Calculated properties

crystal  symmetry  case  functional  E_form [eV/atom]
AgGeSiTe4  P2/c  -  r²SCAN+rVV10  -0.02
Pt3Ge5  Pnma  -  r²SCAN  -0.25
Ge2SiO6  Pbcn  -  HSE  -1.99
Ag2NbSbO6  C2  -  r²SCAN  -1.53
RuSiO4  P2_1  -  r²SCAN  -2.04
Cu2RuO3  C2/m  -  r²SCAN  -0.77
Ag2InGe  P21/m  -  r²SCAN  -0.01
MnZrSe3  P-1  -  r²SCAN+rVV10  -1.25
MoGe3P5  P63/mmc  -  r²SCAN+rVV10  -0.16
K3BaNb2As4  Cm  -  r²SCAN  -0.75
TiPd3Si3  P2_1/m  no spin  r²SCAN  -0.60
Ca4V3O7  R-3  -  r²SCAN+U  -2.78
Ag3(HSeO4)(SeO4)  P1  -  r²SCAN  -0.57
Na9Li4Fe3Zr3Ti5O27  P1  -  r²SCAN  -2.63
Sr4ZnO5  P-3m1  -  r²SCAN  -2.58
LiMnSe2  I4_1/amd  -  r²SCAN  -1.02
Sc2PtAl  Fm-3m  -  r²SCAN  -0.85
In4As2S3  Cc  -  r²SCAN+rVV10  -0.54
Zr2VSi  P42/n  -  r²SCAN  -0.40
PtGaAlO5  Cc  -  r²SCAN  -1.90
NaLiTi3(CN2)3N2  Cm  -  r²SCAN  -0.72
Sr2YBiSe5  Pnma  -  r²SCAN  -1.76
Li3FeN2  Cmce  -  r²SCAN  -0.56
YCr  Pbcm  -  r²SCAN  0.07